{"compound": "BaNb7O9", "space_group": "P4/mmm", "system": "V substituting for Nb (site 3 of 3), 1 in 14", "method": "HSE12s", "DOS within ~0.4 eV of EF [states/eV per atom]": 0.160}
{"compound": "VTi3Si8", "space_group": "C2, #5", "system": "Si-site Bi (site 5 of 6), 1/24 substitution", "method": "DFT-PBEsol", "substitution energy [eV]": 3.24}
{"compound": "CuAg2SbTe4", "space_group": "I-42m, #121", "system": "(100) surface, thickness t = 12.4 Å", "method": "DFT (r2SCAN)", "work function Φ [eV]": 5.00}
{"compound": "PdPt2", "space_group": "I4/mmm, #139", "system": "(110) surface, thickness t = 7.8 Å", "method": "DFT (LDA)", "remark": "doubtful: it includes the strain energy of another functional's geometry", "surface formation energy [J/m^2]": 2.31}
{"compound": "ZrTeS4", "space_group": "C2/m", "system": "sheet, 2 layers", "method": "rVV10", "directional harmonic mean hole mass ⟨1/mh*⟩⁻¹ [m₀]": 0.259}
{"compound": "In3Al5PAs7", "space_group": "Pm", "system": "neutral In vacancy (site 2 of 3), 32-atom cell, from the pure elements", "method": "hybrid DFT (HSE06)", "remark": "doubtful: it includes the strain energy of another functional's geometry", "formation enthalpy [eV]": 4.17}
{"compound": "SnTaSe2", "space_group": "P-6m2, #187", "method": "DFT-PBEsol", "DOS within ~0.2 eV of EF [states/eV per atom]": 0.394, "average electron speed at the Fermi level [10⁵ m/s]": 4.603, "arithmetic mean of the Voigt and Reuss shear moduli [GPa]": 24.12, "Hill Young's modulus EH [GPa]": 64.87, "elastic stiffness constant C11 [GPa]": 138.5, "elastic stiffness constant C12 [GPa]": 35.04}
{"compound": "Au2CuTe4", "space_group": "C2/m, #12", "method": "AM05", "DOS within ~0.2 eV of EF [states/eV per atom]": 0.474}
{"compound": "ScInCS", "space_group": "P2/m", "method": "DFT-PBEsol", "DOS within ~0.4 eV of EF [states/eV per atom]": 0.193, "enthalpy of mixing ΔH_mix from the R-3m end members Sc2CS and In2CS [meV/atom]": 38.37}
{"compound": "Y3NdS6", "space_group": "P21/m, #11", "method": "SOGGA", "calculated bandgap [eV]": 0.26}
{"compound": "MgHfSb", "space_group": "P4/nmm", "system": "(001) surface, 22.0 Å film", "method": "PBEsol+SOC", "DOS within ~0.2 eV of EF [states/eV per atom]": 0.326}
{"compound": "MgSrBa2", "space_group": "P4/mmm, #123", "system": "(110) surface, thickness t = 18.3 Å", "method": "DFT (LDA)", "remark": "doubtful: the differences between the cells may be largely numerical noise or rounding", "work function Φ [eV]": 2.70}
{"compound": "Au3MnLa2Ge4", "space_group": "P-4m2, #115", "system": "neutral Au antisite on the Ge site (site 2 of 3), 30-atom supercell, referenced to the pure elements", "method": "DFT-PBEsol", "formation enthalpy [eV]": 0.16}
{"compound": "Ta8Cr", "space_group": "I4/mmm", "system": "neutral Ta vacancy (8-fold site), 27-atom cell, Ta-rich", "method": "hybrid DFT (HSE06)", "remark": "doubtful: it includes the strain energy of another functional's geometry", "formation enthalpy [eV]": 2.89}
{"compound": "Co2Al3Si", "space_group": "Fd-3m", "system": "neutral Al-on-Si antisite, 24-atom cell, from the pure elements", "method": "DFT-PBEsol", "formation enthalpy [eV]": 0.33}
{"compound": "Sn2Al3CoSc3", "space_group": "P-62m, #189", "system": "(10-10) surface, thickness t = 18.0 Å", "method": "hybrid DFT (HSE06)", "DOS within ~0.2 eV of EF [states/eV per atom]": 0.270}
{"compound": "MoNb4Ge3", "space_group": "I4/mcm, #140", "system": "(101) surface, thickness t = 11.3 Å", "method": "DFT-PBEsol", "surface formation energy [J/m^2]": 2.15}
{"compound": "La3S4", "space_group": "I-43d, #220", "method": "DFT (r2SCAN)", "unit-cell edge length a [Å]": 8.759, "lab value": "a = 8.724 Å (single crystal, 300 K)"}
{"compound": "AlMg4Ca5", "space_group": "P4/mmm, #123", "method": "DFT-PBEsol", "lowest optical phonon frequency at Γ (imaginary shown as negative) [cm^-1]": 64.79}
{"compound": "Zr3Ni4Sb2As2", "space_group": "Fmm2", "system": "neutral As-on-Ni antisite, 33-atom cell", "method": "DFT (r2SCAN)", "mean outward NN displacement Δr around the defect [Å]": -0.007, "displacement d_max of the most displaced host atom [Å]": 0.339}
{"compound": "lithium orthovanadate (Li3VO4)", "space_group": "P2/c, #13", "method": "hybrid DFT (HSE06)", "directional harmonic mean hole mass ⟨1/mh*⟩⁻¹ [m₀]": 1.362}
{"compound": "SrAsH", "space_group": "R3m, #160", "method": "hybrid DFT (HSE06)", "calculated largest spacing between adjacent energy levels near the Fermi level [eV]": 1.330, "calculated E_LUMO − E_HOMO [eV]": 1.330}
{"compound": "cesium hexachloroselenate (Cs2SeCl6)", "space_group": "Fm-3m, #225", "system": "neutral Se self-interstitial, 36-atom simulation cell", "method": "DFT (r2SCAN)", "displacement d_max of the most displaced host atom [Å]": 0.347}
{"compound": "Cr2NiB2", "space_group": "P4/mbm", "system": "N substituting for B, 1 in 16", "method": "r2SCAN-L", "remark": "doubtful: it includes the strain energy of another functional's geometry", "substitution energy [eV]": 1.85}
{"compound": "AlCr", "space_group": "P4/nmm, #129", "system": "(101) surface, thickness t = 10.6 Å", "method": "HSEsol", "work function Φ [eV]": 3.75}
{"compound": "Hg5O4Cl2", "space_group": "Ibam", "system": "neutral Hg vacancy (site 3 of 3), 44-atom cell", "method": "DFT (r2SCAN)", "remark": "doubtful: the moment doesn't fit the electron count, so bands are partly filled on this k-mesh", "total magnetization of the cell [μ_B]": 1.807, "largest on-site spin moment [μ_B]": 0.295}
{"compound": "InPd", "space_group": "Pm-3m, #221", "system": "In-site Mo, 1/16 substitution", "method": "PBEsol+DMFT", "max. long-lived d moment (PM state) [μ_B]": 2.671, "maximum instantaneous local moment of a d shell [μ_B]": 3.101}
{"compound": "HgCd3S2Te2", "space_group": "Amm2, #38", "method": "hybrid DFT (HSE06)", "calculated largest spacing between adjacent energy levels near the Fermi level [eV]": 0.897, "calculated E_LUMO − E_HOMO [eV]": 0.897}
{"compound": "Ba4PI5", "space_group": "C2/m", "method": "DFT-PBEsol", "arithmetic mean of the Voigt and Reuss shear moduli [GPa]": 7.02, "Hill Young's modulus EH [GPa]": 17.91, "Poisson's ratio from the Hill-averaged bulk and shear moduli": 0.276, "vL (polycrystal) [km/s]": 2.274, "transverse sound velocity vt of the polycrystalline aggregate [km/s]": 1.266}
{"compound": "NiPt3Co2", "space_group": "P-3m1, #164", "system": "(0001) surface, thickness t = 12.9 Å", "method": "DFT-PBEsol", "net magnetization [μ_B/atom]": 0.90}
{"compound": "Tl5LaTe4", "space_group": "C2/m, #12", "system": "(010) surface, thickness t = 4.6 Å", "method": "hybrid DFT (HSE06)", "calculated bandgap [eV]": 1.99}
{"compound": "MnRbCs2O4", "space_group": "Imm2, #44", "system": "(100) surface, thickness t = 9.4 Å", "method": "DFT (r2SCAN)", "ionization potential (IP) [eV]": 3.17}